DFT results

With HSE, we obtain for interstitial O near the interface of amorphous SiO2 on amorphous InGaZnO4 (model 2) (z = 0.4 Å into a-SiO2 (z = 0 at interface 2), nearest bonded atoms 2 O at q = +2, 1 Si and 2 Zn at q = -2) (remark: one site in one model; this method missed its lab check; includes rebonding) a configuration-coordinate difference ΔQ between the +2 and +1 charge states of 13.3 amu^½ Å.
With r²SCAN, we obtain for the P_Si–Ge_Si complex in β-silicon nitride (P6_3/m) (total magnetic moment 0 μB for q = -1 and 1 μB for q = -2, metastable configuration at q = -2) (remark: it has rearranged away from the named sites; one charge is never the lowest (negative U)) a configuration-coordinate difference ΔQ between the q = -1 and q = -2 equilibrium geometries of 2.74 amu^½ Å and a largest shift in atomic position between the relaxed -1 and -2 charge states of 0.36 Å.
With HISS, we obtain for the V_O–Si_Hf complex in monoclinic hafnium oxide (O site in a shell of 3 Hf, mean radius 2.08 Å, charge states -2 and -3 with net moments of 0 μB and 1 μB respectively, the -3 state being metastable) (remark: it has rearranged away from the named sites; one charge is never the lowest (negative U)) a configuration-coordinate difference ΔQ between the q = -2 and q = -3 equilibrium geometries of 5.01 amu^½ Å and a largest shift in atomic position between the relaxed -2 and -3 charge states of 0.37 Å.
Calculations on Tc_Mg in MgO (magnesium oxide) (total spin moment of 1 μB in the 0 charge state and 0 μB in the -1 charge state) with r²SCAN yield a configuration-coordinate difference ΔQ between the q = 0 and q = -1 equilibrium geometries of 1.11 amu^½ Å and a largest shift in atomic position between the relaxed 0 and -1 charge states of 0.09 Å.
Calculations on interstitial H near the interface of amorphous ZrO2 on amorphous Al2O3 (4.2 Å into the amorphous ZrO2 from interface 2, bonded to 1 O at charge +1, bonded to 2 Zr at charge -2) with HSE (remark: one site in one model; this method missed its lab check; includes rebonding) yield a configuration-coordinate difference ΔQ between the +1 and -1 charge states of 11.2 amu^½ Å.
With HSE, we obtain for interstitial O near the interface of amorphous Al2O3 on amorphous In3GaZn2O8 (0.3 Å into the amorphous Al2O3 from interface 1, bonded to 3 Al at charge 0, bonded to 3 Al + 1 In at charge -2) (remark: one site in one model; one charge is only metastable; the defect moves or rebonds away from this site; its depth differs with its charge; this method missed its lab check; includes rebonding) a configuration-coordinate difference ΔQ between the 0 and -1 charge states of 14.7 amu^½ Å.
With HSE, we obtain for In_P in InP (indium phosphide) (total spin moment of 0 μB in the +4 charge state and 1 μB in the +3 charge state) (remark: one charge is never the lowest (negative U)) a configuration-coordinate difference ΔQ between the q = +4 and q = +3 equilibrium geometries of 7.19 amu^½ Å and a largest shift in atomic position between the relaxed +4 and +3 charge states of 0.54 Å.
With HSE, we obtain for Fe_Zr in m-zirconia (total spin moment of 5 μB in the -1 charge state and 4 μB in the -2 charge state) a configuration-coordinate difference ΔQ between the q = -1 and q = -2 equilibrium geometries of 1.51 amu^½ Å and a largest shift in atomic position between the relaxed -1 and -2 charge states of 0.16 Å.
Calculations on the H_i–B_C complex in 4H-silicon carbide (quasi-cubic C site, spin moment 1 μB in charge state -1 and 0 μB in charge state -2) with DD-r²SCAN (remark: one charge is never the lowest (negative U); the pair isn't bound at some charges) yield a configuration-coordinate difference ΔQ between the q = -1 and q = -2 equilibrium geometries of 1.66 amu^½ Å and a largest shift in atomic position between the relaxed -1 and -2 charge states of 0.86 Å.
With HISS, we obtain for P_O in β-gallium oxide (C2/m) (O site in a shell of 3 Ga, mean radius 1.87 Å, charge states +2 and +1 with net moments of 1 μB and 0 μB respectively, the +2 state being metastable) (remark: one charge is never the lowest (negative U)) a configuration-coordinate difference ΔQ between the q = +2 and q = +1 equilibrium geometries of 2.65 amu^½ Å and a largest shift in atomic position between the relaxed +2 and +1 charge states of 0.19 Å.
With HSE, we obtain for the F_i–Mg_Zn complex in InGaZnO4 (IGZO) (P2/m) (cation-ordered structure, total magnetic moment 1 μB for q = 0 and 0 μB for q = -1) (remark: the same atoms are lower as another defect) a configuration-coordinate difference ΔQ between the q = 0 and q = -1 equilibrium geometries of 5.34 amu^½ Å and a largest shift in atomic position between the relaxed 0 and -1 charge states of 0.57 Å.
With r²SCAN, we obtain for Co_Ti in rutile titanium dioxide (total spin moment of 2 μB in the +1 charge state and 1 μB in the 0 charge state) (remark: one charge is never the lowest (negative U); the same atoms are lower as another defect; one charge would lose its carrier to a band; depends on the cell's size) a configuration-coordinate difference ΔQ between the q = +1 and q = 0 equilibrium geometries of 2.59 amu^½ Å and a largest shift in atomic position between the relaxed +1 and 0 charge states of 0.17 Å.